| Formula | Symmetry | Method | Bulk elastic modulus [GPa] |
|---|---|---|---|
| RuMo2Se4 | P-1 | r²SCAN+rVV10 | 53 |
| Ba2Si5N8 | Pmn21 | r²SCAN+rVV10 | 176 |
| ZnBeGe2N4 | Pc | r2SCAN | 195 |
| HfNb2C3 | P-3m1 | r2SCAN | 289 |